DFT results

ferroelectric lithium tantalate, B at an interstitial site (B_i), in the growth that favours it most, with chemical potentials relative to the elements of -0.62 eV for B by r2SCAN with HSE06 band edges (remark: a lower state may be missing; not checked against measurements) => formation energy with Fermi level at valence band top (charge +3) -10.18 eV, formation energy with Fermi level at valence band top (charge +1) -0.94 eV, formation energy with Fermi level at valence band top (charge 0) 4.37 eV, formation energy with Fermi level at valence band top (charge -1) 9.07 eV, formation energy with Fermi level in mid gap -2.03 eV
HfZrO4 (space group P-1), H on O's site, an ordered alloy, on the 2i site with 1 Hf + 2 Zr + 1 O neighbours at a mean 2.20 Å, in the growth that favours it most, with chemical potentials relative to the elements of -0.71 eV for H and -5.38 eV for O by r2SCAN with HSE06 band edges (remark: not checked against measurements) => formation energy with Fermi level at valence band top (charge +1) -3.53 eV, formation energy with Fermi level at valence band top (charge -1) 6.46 eV, formation energy with Fermi level in mid gap -0.84 eV
rutile tin dioxide, Zn at an interstitial site (Zn_i), in the growth that favours it most, with chemical potentials relative to the elements of -0.48 eV for Zn by r2SCAN with HSE06 band edges (remark: a lower state may be missing; not checked against measurements) => formation energy with Fermi level at valence band top (charge +2) -3.48 eV, formation energy with Fermi level in mid gap -0.63 eV
alpha-quartz silica, Sn-for-Si substitution (Sn_Si), in the growth that favours it most, with chemical potentials relative to the elements of 0 eV for Sn and -3.45 eV for Si by r2SCAN with HSE06 band edges + a polaron self-interaction correction (remark: not converged with the cell's size; not checked against measurements) => formation energy with Fermi level at valence band top (charge +1) 0.71 eV